HoTcSi [Pnma] | r²SCAN | volume: 18 Å³ per atom
MoBa₂LiO₆ [Fm-3m] | r²SCAN+U | largest atomic moment: 0.18 μB | magnetisation: 0.09 T | size of the spin polarisation at Fermi level: 100 % | lead of parallel spins over the best other order: 11 meV per magnetic atom
Rh₃La₂Li (01-12) [R-3m] | r²SCAN | surface energy: 1.1 J/m²
tiemannite (mercuric selenide), (100) surface | r²SCAN | ionization potential: 5.5 eV [expt.: HgSe (F-43m): ionisation energy = 5.8 eV (photoelectric threshold)]
OV (q = 0) in zinc-blende SiC with Ge on two cap sites and strain components (+1.5%, +1.5%, −1.5%) | ΔSCF r²SCAN with transition dipole from the orbitals | radiative lifetime: 41.8 ns
YNaTe₂ [R-3m] | r²SCAN | formation energy: -1.6 eV per atom
ThScN₂ [R-3m] | r²SCAN | volume: 14 Å³ per atom
Al₅CuMo₂ [P4₂/nnm] | r²SCAN | formation energy: -0.3 eV per atom
Ru2VSi [P4/mmm] | r²SCAN | largest atomic moment: 1.07 μB | magnetisation: 0.00 T | size of the spin polarisation at Fermi level: 0.0 % | lead of parallel spins over the best other order: -4.8 meV per magnetic atom
hexagonal potassium antimonide | r²SCAN+rVV10 | calculated band gap: 0.8 eV [expt.: band gap = 1.1 eV (α)]
Ir₆Gd₂C [Fm-3m] | r²SCAN | density: 17.75 g/cm³ | energy above competing phases: 104 meV/atom | cohesive energy: 6.94 eV/atom | states at Fermi level: 0.39 per eV per atom
NpO₃ (neptunium trioxide) [I4/mcm] | r²SCAN | calculated least direct gap: 1.51 eV
MgCu2-type Pd₂Ba (331) | r²SCAN+rVV10 | surface energy: 1.2 J/m²
tetrataenite (NiFe), Hᵢ center | r²SCAN | binding energy of one added H atom: -0.15 eV | volume that one added H atom takes up: 2.2 Å³ | change of the cell's net moment with one H atom added: -0.22 μB | net moment lost on adding one H atom: 0.22 μB
spinel Y2CdS4 [Fd-3m] | r²SCAN+rVV10 | volume: 25 Å³ per atom
layer of silicon 33 nm thick, doped with 3×10²⁰ cm⁻³ arsenic on a substrate with 5×10¹⁸ cm⁻³ boron and held at 1250 °C for 0.0056 s with the interstitial concentration scaled by a factor of 5 | PBEsol | drive-in: 3.09 nm | sheet resistance: 171 Ω/sq | slope at the junction: 0.762 nm/decade | active dopant at the surface: 24.6 10¹⁹ cm⁻³
(CH₃)₂AsH adsorbed on a Si–Ge dimer of the Si(100) surface under −2% strain | CCSD(T) embedded in MP2 | binding energy of the intact molecule: 1.40 eV | barrier to moving the hydrogen: 0.740 eV | binding energy of the split molecule: 2.61 eV | energy released on splitting: 1.21 eV
BaPtSe₂O₆ [C2/m] | r²SCAN, with faces that a learned potential relaxed and DFT didn't | formation energy of a 5 nm particle, from slabs that a learned potential relaxed and DFT didn't: -1.275 eV per atom
Ge:Ga (N_Ga = 10^20.05 cm⁻³, T_growth = 900 °C) | r²SCAN (remark: in holes, at the solubility limit) | log10 of the doping limit per cm³: 20.94
BaCuSb [P4/nmm], (001) surface | r²SCAN | surface energy: 0.2 J/m²
Zn₃Rb₂O₄ (110) [C2/c] | r²SCAN+rVV10 | surface energy: 0.6 J/m²
In₄NiK [Cmcm] | r²SCAN | volume: 24 Å³ per atom
MgO: MgO with 2 B, 1 C and 2 O added, and 2 Mg removed, structure d3b9c0 | PBEsol | energy from the start: -12.02 eV
AlCuSiSe₄ [I222] | HSE06+D3 | net magnetic moment: 0.0 μB per atom